First-principles data

The (100) surface of tetragonal Ag2CaGeSi (I4mm) (8.5 Å thick) was studied in LDA, where its work function φ equals 4.25 eV.
The (100) surface of La8Al2Ge (C2/m) (8.8 Å film) was studied in LDA, where its work function φ equals 2.93 eV.
The (100) surface of monoclinic NbNiO4 (C2/m) (11.4 Å thick) was studied in HSE03, where its work function φ equals 6.96 eV.
The (110) surface of tetragonal Al3Ti2 (P4/m) (8.9 Å thick) was studied in PBEsol, where its work function φ equals 3.82 eV.
The (110) surface of orthorhombic Al2FeMn (Cmcm) (12.2 Å thick) was studied in r2SCAN (remark: doubtful), where its work function φ equals 4.64 eV.
Within HSE06, the (101) surface of tetragonal NiPd5 (P4/mmm) (5.3 Å thick) is found to have a work function φ of 4.88 eV.
A (110) thin film of Al5Ni (approximately 8 Å thick) was studied in LDA, where its work function φ equals 4.63 eV.
Within r2SCAN, the (001) surface of monoclinic Mo2V (C2/m) (13.1 Å thick) is found to have a work function φ of 4.59 eV.
The (110) surface of tetragonal InRh4Mg5 (P4/mmm) (8.8 Å thick) was studied in PBEsol, where its work function φ equals 4.26 eV.
Within LDA, the (100) surface of tetragonal SnCu2Au2 (P4/mbm) (10.4 Å thick) is found to have a work function φ of 4.75 eV.
The (11-20) surface of Mn3Fe2Co2 (R3m) (6.0 Å film) was studied in r2SCAN (remark: doubtful), where its work function φ equals 4.06 eV.
Within HISS, the (110) surface of tetragonal Au4ZrSc5 (P4/mmm) (7.0 Å thick) is found to have a work function φ of 3.50 eV.